First-principles data

formula; case; theory; remark; result
gas-phase dissociative ionization e⁻ + MoCpCl(CO) → MoCl(CO)⁺ + Cp + 2 e⁻; -; CCSD(T)//ωB97X-D3(BJ); "not checked against measurements; some of this molecule's thresholds have a large triples correction"; thermochemical threshold energy at 0 K 12.02 eV
hydroxylated (001) face of anatase-phase TiO2 bearing 4.7 terminal OH groups per square nanometer; "C atom (in CH3O3S; bonded to 3 H and S) of the adsorbed product of the step OH* + MeSO3H → O3SMe* + H2O, 0.78 nm⁻² coverage"; PBEsol ΔSCF on r2SCAN+rVV10 geometries; "its lab check passed, but had no case like this; the real surface's full reconstruction is left out; the product may have lower forms"; core-level C 1s binding energy (from the vacuum level of the adsorbate-free surface, calibrated to one measured line) 291.06 eV
vacant Si site near the interface of Al2O3 on 4H-SiC(0001); in 4H-SiC, 5.9 Å from interface 1 on the Si face (0001) facing Al2O3, bonded to 4 C; HISS; "one site in one model; the defect moves or rebonds away from this site; the same calculation in HSE06 missed its lab check"; "effective correlation energy U (charge +1) 0.77 eV; effective correlation energy U (charge 0) -0.35 eV; effective correlation energy U (charge -1) 0.83 eV"
ferroelectric orthorhombic (Pca2_1) Hf0.5Zr0.5O2(001) sandwiched between HfN(110) electrodes under short-circuit conditions; cation-ordered monodomain film of 8 cation layers, rocksalt HfN electrodes strained to the film lattice, sharp interfaces, P relative to cubic fluorite; HSE06 band edges on the r2SCAN+rVV10 line-up; "this method missed its lab check; the electrode is strained by up to 5.1%; electrons in the film probably pin an interface's barrier"; "electron barrier (interface that the polarization points away from) 1.23 eV; electron barrier (interface that the polarization points toward) 0.67 eV; hole barrier (interface that the polarization points away from) 4.50 eV; hole barrier (interface that the polarization points toward) 5.07 eV"